Simulation summary

Within RPBE, a lone Os adatom at an A-type step edge on the Os(0001) surface (remark: the same calculation in r2SCAN+rVV10 missed its lab check on barriers) is found to have an activation energy for hopping down over the step edge, starting at the upper edge of 0.999 eV and an Ehrlich–Schwöbel barrier via hopping (saddle-point energy at the step minus that on the terrace) of -0.150 eV.